| compound | space group | case | theory | remark | result |
|---|---|---|---|---|---|
| reaction of aqueous HF with Ge(SiH3)(OH)2-H (a cluster model of SiGe) that breaks the Ge-H bond | - | 3 further explicit waters, etchant at 1 mol/L, direct path with no adduct | ωB97M-V/C-PCM//B3LYP-D4 | this method missed its lab check; a lower path may exist; ωB97M-V's barriers for Ge and SiGe are far above those from measured etch rates | ΔG‡ at 25 °C (maximum rise in G from the reactants or any prior minimum) 110.6 kJ/mol; log10 of the pseudo-first-order Eyring rate constant per bond in s⁻¹ at 25 °C and 1 mol/L etchant -6.6 |
| (010) 180° DW in polar Pca21-phase ZrO2 | - | with the tetragonal pattern kept and the polar layers shifted by half a cell, strained across the polar axis by -3% along a and 0% along b | PBEsol | not checked against measurements | wall energy 214.2 mJ/m²; barrier for rigid one-step wall motion, O staying in its cation tetrahedron 26.1 mJ/m²; change in polarization across the wall, with oxygen staying in its cation tetrahedron 116.7 μC cm⁻² |
| gaseous Al(tBu)3 | - | name: tris(tert-butyl)aluminium | ωB97X-D3(BJ) | - | Hirshfeld charge q(Al) 0.53 e; Hirshfeld charge on each tert-butyl ligand -0.18 e |
| non-polar orthorhombic (Pbcn) Hf0.5Zr0.5O2 with C on 6.25% of the cation sites | - | stress-free, one quasi-random Hf15Zr15C2O64 cell | PBEsol | not checked against measurements | shortest pseudocubic lattice parameter 4.893 Å; intermediate pseudocubic lattice parameter 5.222 Å; longest pseudocubic lattice parameter 5.738 Å |
| iodine adatom on free-standing monolayer hexagonal BN | - | - | r²SCAN+rVV10+SOC | such values missed their lab check | (+/0) defect level above the top of the valence band -0.92 eV; CTL (+1/0) w.r.t. vacuum -6.96 eV; (0/−) defect level above the top of the valence band 2.33 eV; CTL (0/-1) w.r.t. vacuum -3.71 eV |
| polar Pca2₁ phase of ZrO2 with 6.25 cat.% Ce | - | (111) film at -3% biaxial strain, one quasi-random Zr30Ce2O64 cell, single domain, axis 1 the long one and 3 along the polarization as counted from fluorite | r²SCAN+rVV10 | not checked against measurements | C11 422 GPa; C22 398 GPa; C33 363 GPa; C23 134 GPa; C13 143 GPa; C12 184 GPa |
| cyclo[CCH2CH2CHCHCH2CH2CH] adsorbed on Ir(211) | - | - | rev-vdW-DF2 | - | net charge of the adsorbed species by Bader analysis -0.17 e; adsorption-induced work function change at a coverage of one adsorbate per 1.09 nm² -1.28 eV; harmonic ν_max of the adsorbate 3003 cm⁻¹ |
| the gas-phase reaction Si(tBu)Cl3 → SiHCl3 + Me2C=CH2 | - | - | CCSD(T)//PBE0-D3(BJ) | not checked against measurements | ΔH‡ (298 K), one step 345.3 kJ/mol |
| Yb-doped layered hexagonal GaN (8.33% of cation sites, layers held flat) | - | stress-free, one quasi-random Ga44Yb4N48 cell | r²SCAN+rVV10 | not checked against measurements | a-axis length 3.357 Å; cell parameter c 4.691 Å |
| single silicon atom on an unsupported h-BN monolayer missing one nitrogen atom | - | the relaxed defect's two sides differ, and one is called the upper | transition-state theory on r²SCAN+rVV10 | not checked against measurements; only between two bound sites, not for getting free; leaving the opening costs more; rough, by a factor of ten or more; no tunnelling | log10 of the rate of crossing the barrier through the sheet in s⁻¹ (from where it lands from above, 25 °C) -34.5; log10 of the prefactor for crossing the barrier through the sheet in s⁻¹ (from where it lands from above, 25 °C) 12.5; log10 of the rate of crossing the barrier through the sheet in s⁻¹ (from where it lands from above, 400 °C) -8.2; log10 of the prefactor for crossing the barrier through the sheet in s⁻¹ (from where it lands from above, 400 °C) 12.6 |
| gaseous Ru(acac)(CO)⁺ | - | singlet, cation of: (acetylacetonato)(carbonyl)ruthenium | ωB97M-V//ωB97X-D3(BJ) | - | Eel(S = 1) − Eel(S = 0) 0.15 eV |
| pristine TiN (100) facet | - | N atom (bonded to 2 C and Ta; N-C 1.44 Å, N-Ta 2.06 Å) of intact adsorbed Ta(NMe2)5, coverage 0.86 per nm² | r²SCAN ΔSCF on r²SCAN+rVV10 geometries | its lab check passed, but had no case like this | initial-state contribution to the N 1s core-level shift relative to the substrate peak -0.03 eV |
| antipolar Pbca HfO2 co-doped with 6.25% Sc on the cation sublattice and 3.12% F on the anion sublattice | - | stress-free, one quasi-random Hf30Sc2O62F2 cell | HSE06 on r²SCAN+rVV10 geometries | not checked against measurements | highest occupied state relative to that of the ferroelectric Pca2_1 phase (anion alignment) -0.11 eV; ΔEC relative to the polar Pca21 phase (aligned at the anions) -0.17 eV |
| Si | - | Ge_i, net spin 1 μB at charge +1 and 0 μB at charge 0, in a metastable form at charge 0 | HSE06 | one charge is never the lowest (negative U) | (+/0) defect level above the top of the valence band 0.86 eV; (+/0) defect level below the bottom of the conduction band 0.28 eV |
| conversion of adsorbed CH2CHCHCH and adsorbed oxygen into adsorbed CH2CHCCH and adsorbed OH on Ru(10-15) | - | - | r²SCAN+rVV10//rev-vdW-DF2 | the same calculation in rev-vdW-DF2 missed its lab check | activation energy relative to the separately adsorbed reactants 1.71 eV |
| amorphous phase of In-Ga-Zn-O with 2:2:1 cation stoichiometry | - | O atom (neighbours Ga at 1.82 Å (which has 4 O), Ga at 2.06 Å (5 O), Zn at 2.06 Å (4 O), In at 2.25 Å (6 O)), defect-free, quenched sample 7 | r2SCAN | not checked against measurements; a learned potential made the glass | O 1s BE shift (initial state only) vs. mean O BE of the defect-free film 0.29 eV |
| hydroxyl-covered (0001) face of alpha-Al2O3 bearing 15.3 bridged OH groups per square nanometre | - | surface O atom (bonded to 2 Al, and to Al of the adsorbate; accepting an H bond from O; level with the adsorbate-free surface's top heavy atom; one of 2 alike) beside the adsorbed product of the step (O)2AlMe* + H2O → (O)2Al(OH)* + CH4 (earlier: AlMe3 monomer binds at O-H and loses Me as CH4, then the grafted group loses Me as CH4 to another O-H), coverage 0.73 per nm² | PBEsol ΔSCF on r²SCAN+rVV10 geometries | its lab check passed, but had no case like this; the product may have lower forms | binding energy Eb of the oxygen 1s level with respect to the vacuum level of the surface without adsorbates (calibrated to one measured line) 534.13 eV; O 1s BE shift from the substrate signal -0.21 eV |
| quartz (O2Si) | P3221, trigonal | Cr_Si, charge 0, spin 1, about C2 symmetry, nucleus: Si with 4 O at 1.61 to 1.62 Å, 3.13 Å from the atom with the most spin, mean of 2 alike, the lower in isotropic coupling's size of 2 such | HSE06 | - | spin-up minus spin-down electron count in the atom's Voronoi cell 0.005 electrons; integrated s spin density inside the atomic PAW sphere 0.001 electrons; integrated p spin density inside the atomic PAW sphere 0.002 electrons; d-orbital spin population in the atom's PAW sphere 0.001 electrons |
| gaseous Sn(OH) | - | - | PBE0-D3(BJ) | - | Sn-O bond distance, center to ligand 1.985 Å; central Sn atomic charge from intrinsic atomic orbitals 0.47 e; QTAIM atomic charge q(Sn) at the central atom 0.65 e |
| thermal ALD of Mo on Mo(110) from Mo(CH2CHCH2)Cp(CO)2, then O2, then NH3 | - | doses: 10 Pa for 2 s then 100 Pa for 10 s then 100 Pa for 10 s, with 5 s purges | a mean-field microkinetic model on optB88-vdW//rev-vdW-DF2 (worse than guessing on published processes) | this model missed its lab check; the precursor already loosens a ligand as it lands; the model has no sink for the precursor's carbon, so any that stays limits growth; saturation is unsure, as dense layers rebuild the surface | lower limit of the ALD temperature window (scanned from 50 to 400 °C) 400 °C |
| splitting of chemisorbed SiH3N(CH3)2 into adsorbed SiH2N(CH3)2 and a hydrogen adatom on Si-terminated C54-type TiSi2(111) | - | - | rev-vdW-DF2 | - | Si-H bond length in the transition state (breaking bond) 1.74 Å; ν‡ (magnitude of the imaginary frequency, fixed slab) 261 cm⁻¹; net QTAIM charge on the adsorbate in the transition state -0.52 e; ZPVE correction to the forward barrier height -0.02 eV |
| gas-phase reaction AlH2(Me-amd) → AlH2(CH3NC(CH3)NCH2) + H | - | Me-amd: N,N'-dimethylacetamidinate | ωB97M(2)//PBE0-D3(BJ) | not checked against measurements | molar reaction enthalpy at 298 K 371.0 kJ/mol |
| C at the Σ7 (321)[-111] symmetric tilt grain boundary in fcc Cu | - | one solute atom per 0.96 nm² | r2SCAN | this method missed its lab check | E_seg,min (from a bulk Cu interstitial site, negative if bound) -0.70 eV |
| dissociation of [Se(OH)3]⁺ into [SeO(OH)2] and H⁺ in aqueous solution | - | - | ωB97M-V/SMD//B3LYP-D4 with 12 explicit outer waters plus a DLPNO-CCSD(T) correction found without them | the same calculation in ωB97M-V/SMD missed its lab check; the method's mean absolute error on like measurements is 1.9 log units | dissociation constant (pKa, 25 °C) -3.0 |